Within DFT (PBE), ordered Li0.8Na0.2F (space group R-3m, no. 166) is found to have an energy of formation of -2.89 eV per atom.
SrBi3 (space group Pm-3m) was studied in DFT (PBEsol), where its energy of formation equals -0.49 eV per atom.
Within DFT (PBE), LiAuO (space group Fddd) is found to have an energy of formation of -0.92 eV per atom.
Within DFT (PBEsol), ordered HgS0.5Se0.5 (space group Pmc2_1, no. 26) (remark: doubtful) is found to have an energy of formation of -0.18 eV per atom.
Within r2SCAN meta-GGA, PtNi3GeSi3 (space group Pm, no. 6) (remark: doubtful: it includes the strain energy of another functional's geometry) is found to have an energy of formation of -0.47 eV per atom.
Within DFT (PBE), ZrMoC2 (space group R-3m) is found to have an energy of formation of -0.47 eV per atom.
LiCdSn (space group P6_3/mmc, no. 194) was studied in DFT (PBEsol), where its energy of formation equals -0.19 eV per atom.
Within DFT (PBEsol), ScY2AlO6 (space group R3, no. 146) is found to have an energy of formation of -3.38 eV per atom.
Within rev-vdW-DF2, Hf4NbN5 (space group R-3m, no. 166) is found to have an energy of formation of -1.91 eV per atom.
V2MoSe6 (space group P4_2/mnm, no. 136) was studied in DFT (PBEsol), where its energy of formation equals -0.48 eV per atom.
Within revPBE, AlScCl6 (space group R3, no. 146) (remark: doubtful: it includes the strain energy of another functional's geometry) is found to have an energy of formation of -1.84 eV per atom.
Within DFT (PBEsol), KScPb2O6 (space group Amm2, no. 38) is found to have an energy of formation of -1.45 eV per atom.
ordered HgTe0.5S0.5 (space group R-3m, no. 166) was studied in DFT (PBEsol), where its energy of formation equals -0.03 eV per atom.
Within MACE-MPA-0 (machine-learned potential), ordered Ga0.5Al0.5P (space group R3m, no. 160) (R3m site ordering, fraction of unlike pairs = 25%) is found to have an energy of formation of -0.53 eV per atom.
Within DFT (PBEsol), ZrGeSiO6 (space group P2) is found to have an energy of formation of -2.56 eV per atom.
Within r2SCAN+D3(BJ), Cd3Bi2S2Cl8 (space group C2/m, no. 12) is found to have an energy of formation of -1.09 eV per atom.
Ti2NiCu (space group P2_1/m, no. 11) was studied in r2SCAN meta-GGA, where its energy of formation equals -0.23 eV per atom.
ordered AgGaSe0.5S1.5 (space group P1, no. 1) (P1 site ordering, fraction of unlike pairs = 50%) was studied in DFT-LDA (remark: doubtful: it includes the strain energy of another functional's geometry), where its energy of formation equals -0.42 eV per atom.
Within DFT (PBE), InBAs2 (space group R3m, no. 160) is found to have an energy of formation of 0.27 eV per atom.
Nb4S3Se3Te2 (space group P3m1) was studied in optB88-vdW (remark: doubtful: it includes the strain energy of another functional's geometry), where its energy of formation equals -0.86 eV per atom.
Mo3Cr3C4 (space group Amm2) was studied in DFT (PBE), where its energy of formation equals 0.19 eV per atom.
ReVS3Te (space group Pmn2_1, no. 31) was studied in PBE+D3(BJ), where its energy of formation equals -0.72 eV per atom.
Within rVV10, ordered Hf0.2Zr0.6Ti0.2N (space group Cm, no. 8) (remark: doubtful: it includes the strain energy of another functional's geometry) is found to have an energy of formation of -1.75 eV per atom.
Ni3GeSi (space group Cmcm, no. 63) was studied in PET-OMat-S (machine-learned potential), where its energy of formation equals -0.36 eV per atom.